Simulation summary

GGA-PBEsol run on ZrSnGe4Si2O16 (No. 8), -2.4% uniaxial strain along [001], other dimensions held finished: average electron effective mass = 0.33 m_e
RPBE run on Ca2AlTaO6 (No. 87), at 16 GPa finished: average electron effective mass = 1.26 m_e